crystal, space group, case, functional, remark, ¹⁷O quadrupole coupling constant [MHz], ∫(ρ↑ − ρ↓) dV over the atom's Voronoi cell [electrons]
polar orthorhombic HfO2, #29, "Ti_Hf-Zr_Hf associate, charge +1, spin 1/2, about C1 symmetry, nucleus: O with 2 Hf at 2.14 to 2.26 Å, 1 Ti at 2.15 Å and 1 O at 2.30 Å, with the most spin", r2SCAN on HSE06 geometries, "a lower, rearranged state exists; the electron may be partly the host's own", -8.44, 0.566